Calculated properties

We ran r2SCAN+rVV10 on a free-standing (010) film of 6 cation layers cut from polar orthorhombic (Pca21) ZrO2 (polar axis c, 2×1 cell, bare, doped with 2 Gd for Zr and 1 O vacancy per 54 Å² cell, dopants in the second cation layer) (remark: this method missed its lab check; the doped film is only metastable; the doped film is only metastable with the dopants in the middle; includes a rearrangement of a face with the dopants in the middle) and found that its segregation energy E_seg relative to the centre of the film (negative if favourable) is 0.222 eV per Gd.